First-principles data

CuPtNi2Al2 [Amm2], +0.8% uniaxial strain along [001] | r²SCAN | atomic volume: 12.5 Å³ per atom